Calculated properties

optB88-vdW//rev-vdW-DF2 run on an adlayer of atomic O on W(110), 1.14 nm² cell (remark: the surface itself rearranges; lies above a mixture of thinner and denser layers in rev-vdW-DF2; may be far too high, as forms that rebuild the surface were set aside) finished: average formation energy per adsorbate at a coverage of 15.8 nm⁻², relative to gas-phase O2 = -3.75 eV
HSE06 on r2SCAN geometries run on amorphous indium-zinc oxide (1:1 In:Zn), In atom (bonded to 6 O; 3.80 Å from the defect) at an O vacancy (charge +2; the missing O was bonded to 1 In and 3 Zn; nearest metals Zn at 2.0 Å, Zn at 2.2 Å, Zn at 2.5 Å, In at 2.6 Å and Zn at 3.4 Å) (remark: such values missed their lab check, which had only other elements; a learned potential made the glass) finished: quadrupole coupling constant C_Q of ¹¹⁵In = -143 MHz
DFT-LDA run on wurtzite AlN with Lu on 8.33% of the cation sites, (0001) film at -1% biaxial strain, one quasi-random Al44Lu4N48 cell, uniform polarization reversal through the layered hexagonal structure (remark: not checked against measurements) finished: polarization switching barrier = 450.8 meV per formula unit, ΔE between final and initial polarization states, E_final − E_initial, with dopants kept on their original sites = 0.2 meV per formula unit, ½ΔP on switching, c-axis component = 134.5 μC/cm²
r2SCAN with semicore states run on a-In–Ga–Zn–O with cation ratio In:Ga:Zn = 2:1:3, Ga atom (bonded to 5 O at 1.82 to 2.10 Å), quenched structure 1, no defects (remark: such values missed their lab check; a learned potential made the glass) finished: ⁷¹Ga quadrupolar coupling constant C_Q = 19.6 MHz
LAK on r2SCAN geometries run on amorphous In-Zn oxide (In:Zn = 2:1), O atom (bonded to 2 In and 1 Zn; to 3 In and 1 Zn without the defect; 1.66 Å from the defect) at interstitial H (charge -1; as a hydroxyl; nearest metals In at 2.5 Å, Zn at 2.6 Å, In at 2.7 Å, In at 2.9 Å and In at 2.9 Å) (remark: such values missed their lab check; a learned potential made the glass; it may ionize in a larger cell; metals trap two of the electrons, and in HSE06 such forms are almost never as stable as charge +1; includes a lasting rearrangement of the glass) finished: C_Q(¹⁷O) = -3.89 MHz
PBE0-D3(BJ)//ωB97X-D3(BJ) run on gas-phase dissociative ionization e⁻ + MoCl5(SMe2) → MoCl5 + Me2S⁺ + 2 e⁻ (remark: not checked against measurements) finished: thermodynamic threshold energy at 0 K = 9.35 eV
r²SCAN run on GaN, substitutional Nb impurity at the Ga site, spin state with total moment 1 μB for defect charge +1 and 2 μB for defect charge 0 (remark: one charge would lose its carrier to a band; such values missed their lab check) finished: reorganisation energy λ for q = +1, starting at the q = 0 equilibrium geometry = 0.59 eV, Huang–Rhys factor for lattice relaxation after the charge-state change 0 → +1, evaluated in charge state +1 = 11, effective phonon energy at charge +1, +1/0 configuration coordinate = 48 meV, effective phonon energy at charge 0, +1/0 configuration coordinate = 45 meV, emission linewidth at 0 K for hole capture by the 0 charge state = 0.43 eV
optB88-vdW//rev-vdW-DF2 run on reaction MoO2(CH3C(O)CHC(CH2)O)(acac)* → MoO2(acac)* + CH3C(O)CHC(CH2)O* on Mo(111), acac: acetylacetonate (remark: this method puts whole depositions too far uphill) finished: reaction energy with each species adsorbed separately = -0.47 eV
RPBE ΔSCF on r2SCAN+rVV10 geometries run on gaseous tetrakis(dimethylamido)titanium (Ti(NMe2)4), N atom (bonded to 2 C and Ti; one of 4 alike), isolated-molecule calculation finished: EB(N 1s) (E_vac = 0, calibrated to one experimental line) = 402.77 eV, XPS chemical shift of N 1s vs. N bonded to 3 H in NH3(g) = -2.75 eV
ωB97X-D3(BJ) run on gas-phase reaction Si(CH3)3(N(CH3)2) + cyclo[OSiH2OSiH2] → Si(CH3)3(OSiH2OSiH2N(CH3)2), second reactant: a molecular model of a siloxane ring of two Si; surface modeled: silica finished: distance between the Si and N atoms of the reacting bond in the first reactant = 1.74 angstrom, Mayer bond index for the Si-N bond that reacts in the first reactant = 1.07, q(Si) (Hirshfeld, reactant 1) = 0.41 e, Si–O interatomic distance for the bond undergoing reaction in the second reactant = 1.68 angstrom, Si–O Mayer bond order in the second reactant (reacting bond) = 1.06, Hirshfeld stockholder charge on the Si atom where the second reactant reacts = 0.5 e
r2SCAN-D4//ωB97X-D3(BJ) run on gaseous AsF3, name: arsenic trifluoride (remark: this method's mean absolute error is over its lab check's limit) finished: vertical ionization energy = 12.51 eV
r²SCAN run on amorphous indium-gallium oxide (3:1 In:Ga), In atom (bonded to 6 O; 3.10 Å from the defect) at an O vacancy holding one H (charge +1; as H on metal; the missing O was bonded to 1 In and 2 Ga; nearest metals Ga at 1.8 Å, Ga at 2.2 Å, In at 2.3 Å, In at 3.2 Å and Ga at 3.2 Å) (remark: not checked against measurements; a learned potential made the glass; without the cell's charged background, about 0.2 eV higher per unit of positive charge; with the core hole its sign may differ) finished: initial-state In 1s binding energy relative to the average for indium in the defect-free film = 0.32 eV, ΔEB(In 1s, initial state) with respect to the same site in the defect-free cell = 0.07 eV
LAK run on Sc3PbC [Pm-3m], r2SCAN structure finished: ρ₀λ figure of merit in the constant-mean-free-path approximation = 19.9 ×10⁻¹⁶ Ω m²
ωB97M-V//ωB97X-D3(BJ) run on gaseous SeCl(NEtMe), name: chloro(ethylmethylamido)selenium (remark: not checked against measurements) finished: vertical ionization energy = 8.68 eV, electron affinity (adiabatic, anion in loosely held pieces) = 1.69 eV
r2SCAN + T-matrix and Boltzmann transport run on α-Al2O3 [R-3c], Hf on Al's site, neutral, 1 unpaired electron, averaged over directions (remark: this method missed its lab check; leaves out scattering by the defect's spin or reorientation; may not be converged in the phonon mesh) finished: defect density required to reduce the lattice thermal conductivity by 10% at 300 K = 1.4e+19 per cm³, defect density required to reduce the lattice thermal conductivity by 50% at 300 K = 2.8e+20 per cm³
DD-RSH-CAM run on beta-Ga2O3, substitutional Mo impurity at the Ga site, Wyckoff position 4i, 4-fold coordinated by O, average bond length 1.85 Å (remark: less sure for a partly filled d or f shell; the host's gap may be too wide) finished: E(3+/2+) - E_VBM = 2.53 eV, E_CBM - E(3+/2+) = 3.21 eV, E(2+/+) - E_VBM = 3.45 eV, E_CBM - E(2+/+) = 2.29 eV, E(+/0) - E_VBM = 5.38 eV, donor ionization energy (+/0) = 0.37 eV
r2SCAN with spin–orbit coupling + Boltzmann transport run on L12 Al3Zr (remark: the same calculation in r2SCAN missed its lab check) finished: phonon-limited electron mean free path at 295 K, calculated as ρλ divided by the phonon-limited resistivity = 9.87 nm, current-weighted electron MFP at 295 K = 10.4 nm
PBEsol ΔSCF on r2SCAN+rVV10 geometries run on bare Si(100), with buckled dimers (p(2×2)), C atom (in CH3; bonded to 3 H, and to Si of the surface) of reacted AlMe2(OiPr) (split into C4H10AlO (on Si) and CH3 (on Si)), coverage 0.85 per nm² (remark: not checked against measurements; other products may be lower) finished: C 1s core-level shift with respect to C bound to 3 H and Al in gaseous dimethylaluminum isopropoxide = -0.70 eV
RPBE on r2SCAN+rVV10 geometries run on single Pd adatom on suspended graphene with a tetravacancy made by removing one C atom and its three neighbours, each of its 6 edge atoms terminated by one H (remark: the same calculation in r2SCAN+rVV10 missed its lab check) finished: binding energy at the most stable site, relative to the free atom (positive = bound) = 1.32 eV, ETS − E_free atom for penetration through the sheet = -0.87 eV, energy at the most stable site relative to an adatom on the pristine sheet = -0.67 eV, energy change from an adatom on the pristine sheet to the transition state for crossing the sheet = -0.21 eV
r2SCAN-D4//ωB97X-D3(BJ) run on gas-phase DI channel e⁻ + BH(NH2)2 → 2e⁻ + B(NH2)2⁺ + H (remark: not checked against measurements) finished: thermodynamic threshold energy at 0 K = 10.28 eV
r2SCAN+rVV10 run on amorphous Si3N4 with surface densities of 4.3 NH2 and 4.3 NH per nm², reaction N-H* + MoCl5 → N-MoCl4* + HCl at a full inhibitor layer of 1,2,4-triazole (bound by triazole + NH2* → C2H2N3* + NH3; 3.4 per nm²), supercell area of 1.16 nm² (remark: not checked against measurements; its edge-sharing tetrahedra may be unusually reactive; one patch of a glass that a learned potential made; the slab has a lower form) finished: ΔETS (vs. separated reactants) = 1.43 eV, Ea from the adsorbed state = 2.95 eV, change in transition-state energy due to the inhibitor (inhibited − uninhibited, most favorable site on each) = 2.42 eV, reaction energy to the adsorbed products, relative to the separated reactants = 0.37 eV, E(separated products) − E(separated reactants) = 0.13 eV
r2SCAN-D4//PBE0-D3(BJ) run on gas-phase reaction AsEt3 + NH3 → AsEt2(NH2) + C2H6 (remark: not checked against measurements; the barrier from the reactants' complex may be much higher) finished: Δ‡H (one step, 298 K, from separated reactants) = 242.1 kJ/mol
r²SCAN run on monoclinic HfO2, F interstitial neighboring a H interstitial, charge 0, C1 symmetry, local vibrational mode: the highest of 2, mainly a stretch of O-H finished: wave number within the harmonic approximation = 3598 cm^-1, harmonic frequency with the defect's H replaced by D = 2616 cm^-1, harmonic vibrational frequency with ¹⁸O substituted for ¹⁶O at an O site 0.97 Å from the defect H atom = 3587 cm^-1
HSE06-D3(BJ)//r2SCAN+rVV10 run on clean Ge(001)-2x1 with its in-plane lattice constant changed by −3.0%, reaction SiH2Cl2(g) → SiH2Cl* + Cl* (dissociative adsorption; the two halves go to facing atoms of two dimer rows) at whichever two nearby dimer atoms give the lowest path (bare Ge and bare Ge), surface supercell of 2.41 nm² (remark: not checked against measurements) finished: ΔE_ads before reaction (negative if bound) = -0.65 eV, energy of the product relative to the separated reactants = -1.29 eV
HSE06 ΔSCF on r2SCAN+rVV10 geometries run on amorphous SiO2 surface at a coverage of 4.1 OH per nm², C atom (in C4H8O; bonded to 3 H and C) of reacted butanal (inserted into a surface Si-O bond), adsorbed at an areal density of 0.69/nm² (remark: its lab check passed, but had no case like this; one small patch, and a learned potential made the glass; the surface is metastable, as it has a lower form; other products may be lower) finished: C 1s core ionization energy (relative to the vacuum level of the surface with no adsorbate, calibrated using one experimental peak) = 290.27 eV
r2SCAN-D4//ωB97X-D3(BJ) run on gas-phase dissociative ionization e⁻ + Sn(iPr)(NMe2) → Sn(NMe2) + iPr⁺ + 2 e⁻ (remark: not checked against measurements) finished: thermodynamic threshold energy at 0 K = 9.24 eV
LAK on r2SCAN geometries run on amorphous InGaZnO4 of low density (4.75 g/cm³), Ga atom (bonded to 5 O at 1.90 to 1.99 Å), defect-free, quenched sample 5 (remark: such values missed their lab check; a learned potential made the glass) finished: ⁷¹Ga quadrupolar coupling constant C_Q = 11.4 MHz
HSE run on polar o-Hf0.5Zr0.5O2 co-doped on the cation sublattice with Sc (6.25%) and Ta (6.25%), σ = 0, single SQS configuration, Hf14Zr14Sc2Ta2O64 (remark: not checked against measurements) finished: lattice parameter a = 5.247 angstrom, cell parameter b = 5.031 angstrom, lattice constant c = 5.062 angstrom
r²SCAN run on H_i defect in amorphous In-Ga-Zn oxide, cation ratio In:Ga:Zn = 5:1:6, average over samples, Fermi energy at the conduction band bottom, with respect to ½H2 (remark: a learned potential made the glass; not checked against measurements) finished: ΔEf of the most stable configuration among the sites, q = +1 = -1.35 eV, ΔEf(q = -1) at the lowest-energy site, with q = -1 limited to the hydride = 0.89 eV
CCSD(T)//ωB97X-D3(BJ) run on gas-phase dissociative ionization e⁻ + SiMe3(NEt2) → SiMe3⁺ + NEt2 + 2 e⁻ (remark: not checked against measurements) finished: thermodynamic threshold energy at 0 K = 10.36 eV
rev-vdW-DF2 run on adlayer of acac on Cu(111), 1.41 nm² cell, acac: acetylacetonate finished: work function of the adsorbate-covered surface at 5.0 per nm² = 4.42 eV, mean atoms-in-molecules (Bader) net charge per adsorbate at 5.0 per square nanometre = -0.63 e
transition-state theory with Eckart tunneling on PW6B95-D3(BJ)//ωB97X-D3(BJ) run on the gas-phase abstraction MoO2Cl2 + H → MoO2Cl + HCl (remark: not checked against measurements; a lower saddle may exist) finished: base-10 logarithm of the limiting high-pressure rate constant k∞ in cm³ molecule⁻¹ s⁻¹ at 100 °C = -12.0, base-10 logarithm of the limiting high-pressure rate constant k∞ in cm³ molecule⁻¹ s⁻¹ at 200 °C = -11.7, base-10 logarithm of the limiting high-pressure rate constant k∞ in cm³ molecule⁻¹ s⁻¹ at 300 °C = -11.5, base-10 logarithm of the limiting high-pressure rate constant k∞ in cm³ molecule⁻¹ s⁻¹ at 400 °C = -11.3